1. Li2SbSe3 in No. 12: r2SCAN real part of the dielectric function at 633 nm 6.7, ε2 at 633 nm 5.5
2. Zn8Ca in No. 139: r2SCAN real part of the dielectric function at 633 nm -31, ε2 at 633 nm 21
3. Ag3OF in C2/m: r2SCAN real part of the dielectric function at 633 nm 6.8, ε2 at 633 nm 4.7
4. sulphotsumoite (Bi3Te2S): r2SCAN+rVV10 real part of the dielectric function at 633 nm 27, ε2 at 633 nm 22
5. Al8AgY2 in No. 123: r2SCAN real part of the dielectric function at 633 nm 8.3, ε2 at 633 nm 26
6. Ga4Cu2NiCa in No. 166: r2SCAN real part of the dielectric function at 633 nm -4.1, ε2 at 633 nm 12
7. Ba2Ca3Al5Si5 in P-6m2: r2SCAN real part of the dielectric function at 633 nm 6.8, ε2 at 633 nm 7.5
8. ZnAgHf4 in No. 123: r2SCAN real part of the dielectric function at 633 nm 4.0, ε2 at 633 nm 22
9. La5SbSe4 in No. 139: r2SCAN+rVV10 real part of the dielectric function at 633 nm 1.9, ε2 at 633 nm 3.7
10. NiY4B14 in No. 128: r2SCAN real part of the dielectric function at 633 nm 0.16, ε2 at 633 nm 13
11. CaGe2 (calcium digermanide) in No. 164: r2SCAN real part of the dielectric function at 633 nm 21, ε2 at 633 nm 12
12. WCoP in P21/m: r2SCAN real part of the dielectric function at 633 nm 8.6, ε2 at 633 nm 25
13. Ru2MnW in No. 225: r2SCAN real part of the dielectric function at 633 nm 25, ε2 at 633 nm 39
14. Rh2Ba2Si in No. 15: r2SCAN real part of the dielectric function at 633 nm 2.4, ε2 at 633 nm 15
15. Zn8Ag3Y3 in No. 71: r2SCAN real part of the dielectric function at 633 nm -11, ε2 at 633 nm 16
16. SnAu6Cu in No. 12: r2SCAN real part of the dielectric function at 633 nm -16, ε2 at 633 nm 12